Q: What does GW (G₀W₀@PBE) give for rhombohedral NaNCO (R3m) (at 12 GPa)?
A: The computed direct gap E_g,dir is 8.077 eV.

Task: estimate the GGA-PBEsol result for trigonal ZrVN2 (P3m1).
Answer: density of electronic states g(E) within roughly 0.4 eV on either side of the Fermi level 0.637 states/eV per atom